## Ga₂O₃ (space group Cmc2₁)
r2SCAN results
highest piezoelectric coupling k² for thickness-longitudinal vibration: 2.3 %
maximum longitudinal piezoelectric coefficient d33: 9.8 pC/N
highest longitudinal piezoelectric stress constant: 0.40 C/m2
max. clamped-film piezoelectric constant e31,f: 0.63 C/m2
g33,max: 156.4 mV m/N
(e31,f²/ε)_max: 7.1 GPa